First-principles data

* gas-phase dissociative ionization e⁻ + AsMe2(NCO) → AsMe(NCO)⁺ + CH3 + 2 e⁻: PBE0-D3(BJ)//ωB97X-D3(BJ) (remark: not checked against measurements) thermochemical threshold energy at 0 K 10.63 eV
* the gas-phase dissociative ionization e⁻ + RhBr3 → RhBr2⁺ + Br + 2 e⁻: PBE0-D3(BJ)//ωB97X-D3(BJ) (remark: not checked against measurements; a ground state's spin is unsure) thermochemical threshold energy at 0 K 11.26 eV
* gas-phase DEA reaction PbS2 + e⁻ → PbS⁻ + S: r2SCAN-D4//ωB97X-D3(BJ) (remark: not checked against measurements) thermochemical threshold energy at 0 K 0.74 eV
* gas-phase dissociative electron attachment e⁻ + PCl2(NHMe) → PCl(NHMe) + Cl⁻: PBE0-D3(BJ)//ωB97X-D3(BJ) (remark: not checked against measurements) thermochemical threshold energy at 0 K -0.03 eV
* gas-phase dissociative electron attachment e⁻ + HfCp(OMe) → HfCp⁻ + OCH3: ωB97M-V//ωB97X-D3(BJ) (remark: not checked against measurements; spin-contaminated) thermochemical threshold energy at 0 K 5.03 eV
* gas-phase dissociative ionization e⁻ + TiCl3(OPh) → TiCl3⁺ + OPh + 2 e⁻: PBE0-D3(BJ)//ωB97X-D3(BJ) (remark: not checked against measurements) thermochemical threshold energy at 0 K 12.14 eV
* gas-phase dissociative electron attachment e⁻ + c-C5H10 → C5H9⁻ (SMILES [CH]1CCCC1) + H, parent molecule: cyclopentane: B2GP-PLYP-D3(BJ)//ωB97X-D3(BJ) (remark: not checked against measurements) thermochemical threshold energy at 0 K 4.21 eV
* gas-phase dissociative ionization e⁻ + Cp → C5H4⁺ (SMILES [C]1C=CC=C1) + H + 2 e⁻, parent molecule: cyclopentadienyl radical: B2GP-PLYP-D3(BJ)//ωB97X-D3(BJ) (remark: not checked against measurements) thermochemical threshold energy at 0 K 13.20 eV
* gas-phase dissociative electron attachment e⁻ + MoCpCl2 → MoCpCl⁻ + Cl: PBE0-D3(BJ)//ωB97X-D3(BJ) (remark: not checked against measurements) thermochemical threshold energy at 0 K 3.17 eV
* the gas-phase dissociative electron attachment e⁻ + Ga(OEt) → Ga + OEt⁻: ωB97M-V//ωB97X-D3(BJ) (remark: not checked against measurements) thermochemical threshold energy at 0 K 2.44 eV
* the gas-phase dissociative ionization e⁻ + ReS3 → ReS2⁺ + S + 2 e⁻: B2GP-PLYP-D3(BJ)//ωB97X-D3(BJ) (remark: not checked against measurements; spin-contaminated; a ground state's spin is unsure) thermochemical threshold energy at 0 K 13.47 eV
* the gas-phase dissociative electron attachment e⁻ + H2NCH2CH2NH2 → NH2CHCH2NH2 + H⁻, parent molecule: ethylenediamine: ωB97M-V//ωB97X-D3(BJ) (remark: not checked against measurements) thermochemical threshold energy at 0 K 3.04 eV
* Br⁻ + ZrCl2⁺ ion-pair channel of gas-phase ZrCl2Br under electron impact: r2SCAN-D4//ωB97X-D3(BJ) (remark: not checked against measurements) thermochemical threshold energy at 0 K 8.52 eV
* gas-phase dissociative electron attachment e⁻ + Ir(MeCp)2 → Ir(MeCp)⁻ + MeCp: ωB97M-V//ωB97X-D3(BJ) (remark: not checked against measurements) thermochemical threshold energy at 0 K 3.57 eV
* gas-phase dissociative electron attachment e⁻ + BMe(OH)2 → B(OH)2⁻ + CH3: PBE0-D3(BJ)//ωB97X-D3(BJ) (remark: not checked against measurements) thermochemical threshold energy at 0 K 4.04 eV
* gas-phase dissociative electron attachment e⁻ + ZrCl3(NMe2) → ZrCl3 + NMe2⁻: B2GP-PLYP-D3(BJ)//ωB97X-D3(BJ) (remark: not checked against measurements) thermochemical threshold energy at 0 K 3.54 eV